With DFT (PBEsol), we obtain for the 180° domain wall on (110) in polar orthorhombic (Pca21) ZrO2 (with the tetragonal pattern reversed and the polar layers shifted by half a cell) (remark: not checked against measurements; the cell's two walls differ) a domain wall energy of 414.5 mJ/m² and a barrier to translate the whole wall by one step with each O remaining in its original cation tetrahedron of 213.8 mJ/m².
With DFT (PBEsol), we obtain for the (010) 180° domain wall in orthorhombic Pca21 HfO$_2$ (with the tetragonal pattern kept and the polar layers in register, strained across the polar axis by +3% along a and 0% along b) (remark: not checked against measurements) a domain wall energy of 298.7 mJ/m², a barrier to translate the whole wall by one step with each O remaining in its original cation tetrahedron of 129.4 mJ/m² and a change in polarization across the wall, with oxygen staying in its cation tetrahedron of 95.0 μC cm⁻².
With r2SCAN+rVV10, we obtain for the (010) 180° domain wall in orthorhombic Pca21 Hf$_{0.5}$Zr$_{0.5}$O$_2$ (with the tetragonal pattern reversed and the polar layers in register, which is locally Pbca, cations ordered in planes that alternate along b) (remark: not checked against measurements) a domain wall energy of -30.2 mJ/m², a barrier to translate the whole wall by one step with each O remaining in its original cation tetrahedron of 633.9 mJ/m², a change in polarization across the wall, with oxygen staying in its cation tetrahedron of 108.1 μC cm⁻² and a wall-normal expansion of -3 pm.